| formula | symmetry | system | theory | ε(0) |
|---|---|---|---|---|
| half-Heusler TiCoSb | F-43m | -1.2% uniaxial strain along [110] | r2SCAN | 29.2 |